compound	space group	case	theory	remark	result
chalcostibite CuSbS2	Pnma	+0.8% biaxial strain in the (001) plane	PBE	-	largest S–ligand distance in the first coordination shell 2.624 Å; out-of-plane strain normal to (001) -0.675 %
anatase (titanium dioxide)	-	-3% biaxial strain in the (100) plane	SevenNet-l3i5 (machine-learned potential)	-	softest optical mode frequency at q = 0 (negative if unstable) 46.81 cm^-1
Li2TaSbO6	R-3	-	PBE	without LO-TO splitting	top zone-centre optical mode 823 cm^-1
Sr₂HfZrN₄	#12	+1.5% uniaxial strain along [100]	HSE06@PBE	-	calculated bandgap energy 1.23 eV